Computed values

compound  space group  system  theory  remark  result
PbSnS2  Amm2  biaxial ε∥ = -1%, (001) plane  r2SCAN+rVV10  -  energy relative to the unstrained cell 2.048 meV/atom; mean in-plane stress, positive in tension -1.348 GPa
W2Co2NiRh  C2  biaxial ε∥ = -1.6%, (001) plane  PET-OMAD-S (machine-learned potential)  -  energy relative to the unstrained cell 10.91 meV/atom; mean in-plane stress, positive in tension -9.000 GPa
Fe5Al3  Cmmm  under uniaxial strain of +1.5% in the [001] direction  PET-OMat-S (machine-learned potential)  -  energy relative to the unstrained cell 1.662 meV/atom; uniaxial stress, positive in tension 3.072 GPa
DyFe3B2  P6/mmm  +2.25% shear deformation between [11-20] and [0001]  PET-OMat-S (machine-learned potential)  -  energy relative to the unstrained cell 2.125 meV/atom; shear stress 2.697 GPa
Co2Pt2Cu3  C2/m  +1.5% biaxial strain parallel to (001), zero out-of-plane strain  MACE-MPA-0 (machine-learned potential)  -  energy relative to the unstrained cell 7.042 meV/atom; mean in-plane stress, positive in tension 5.522 GPa
Sc2H2FBr3  P3m1  +4.5% shear deformation between [11-20] and [0001]  PET-MAD-S 1.6+D3(BJ) (machine-learned potential)  -  energy relative to the unstrained cell 0.942 meV/atom; shear stress 0.407 GPa
MgPb3S4  C2/m  +2% biaxial strain in the (001) plane  PET-OMat-S (machine-learned potential)  -  energy relative to the unstrained cell 5.419 meV/atom; mean in-plane stress, positive in tension 1.717 GPa
Rb2SiSb2  Ibam  biaxial ε∥ = -0.5%, (010) plane  SOGGA  -  energy relative to the unstrained cell 0.290 meV/atom; mean in-plane stress, positive in tension -0.229 GPa
laitakarite (Bi4Se3)  R-3m  biaxial ε∥ = -2%, (10-10) plane  CHGNet 0.3.0+D3(BJ) (machine-learned potential)  -  energy relative to the unstrained cell -1.275 meV/atom; mean in-plane stress, positive in tension 0.180 GPa
CdZn3SnO6  R3m  +6.75% shear deformation between [1-100] and [0001]  WC  -  energy relative to the unstrained cell 5.778 meV/atom; shear stress 2.188 GPa
Sr2MgO2I2  C2/m  +2% biaxial strain in the (001) plane, other dimensions held  PET-OMat-S (machine-learned potential)  -  energy relative to the unstrained cell 6.165 meV/atom; mean in-plane stress, positive in tension 1.872 GPa
ZrPtSi  Pnma  [001] axis strained by +2%, remaining dimensions unchanged  DFT (r2SCAN)  -  energy relative to the unstrained cell 7.121 meV/atom; uniaxial stress, positive in tension 6.733 GPa
Chevrel-phase NpMo6Se8  R-3  +1.5% biaxial strain in the (0001) plane, other dimensions held  MACE-MPA-0 (machine-learned potential)  -  energy relative to the unstrained cell 3.506 meV/atom; mean in-plane stress, positive in tension 1.715 GPa
WMoP2As2  Cm  biaxial ε∥ = +2.25%, (010) plane  PET-OMat-S (machine-learned potential)  -  energy relative to the unstrained cell 13.69 meV/atom; mean in-plane stress, positive in tension 5.990 GPa
SrPd2In  Pmma  +2% biaxial strain parallel to (001), zero out-of-plane strain  PET-MAD-S 1.6 (machine-learned potential)  -  energy relative to the unstrained cell 7.468 meV/atom; mean in-plane stress, positive in tension 2.484 GPa
Ba2TlPCl2  P-6m2  under uniaxial strain of -0.75% in the [1-100] direction  DFT (r2SCAN)  -  energy relative to the unstrained cell 0.226 meV/atom; uniaxial stress, positive in tension -0.229 GPa
dolomite-type MgCdC2O6  R-3  -4.5% uniaxial strain along [11-20], other dimensions held  MACE-MPA-0 (machine-learned potential)  -  energy relative to the unstrained cell 14.75 meV/atom; uniaxial stress, positive in tension -10.24 GPa
YbNi2As2  I4/mmm  +1% biaxial strain in the (100) plane  SevenNet-0 (machine-learned potential)  -  energy relative to the unstrained cell 1.414 meV/atom; mean in-plane stress, positive in tension 1.411 GPa
Ca2NiAu3Ga4  P-4m2  +3.6% biaxial strain parallel to (100), zero out-of-plane strain  HISS  doubtful  energy relative to the unstrained cell 26.62 meV/atom
NiCuAl4  P3m1  -3% biaxial strain parallel to (10-10), zero out-of-plane strain  DFT (PBEsol)  doubtful  energy relative to the unstrained cell 23.45 meV/atom
Cd2Mg6S5Te3  P3m1  -0.5% biaxial strain in the (0001) plane  SevenNet-0 (machine-learned potential)  -  energy relative to the unstrained cell 0.336 meV/atom; mean in-plane stress, positive in tension -0.388 GPa
Ag3PSe4  Pmn21  biaxial ε∥ = +1.5%, (001) plane  PET-OMat-S+D3(BJ) (machine-learned potential)  -  energy relative to the unstrained cell 2.580 meV/atom; mean in-plane stress, positive in tension 1.163 GPa
In3Al2Sb3As2  Cm  -2% biaxial strain in the (001) plane  DFT (r2SCAN)  -  energy relative to the unstrained cell 7.253 meV/atom; mean in-plane stress, positive in tension -1.975 GPa
hexagonal niobium diboride  -  +4.5% shear deformation between [11-20] and [0001]  SevenNet-l3i5 (machine-learned potential)  -  energy relative to the unstrained cell 9.436 meV/atom; shear stress 7.180 GPa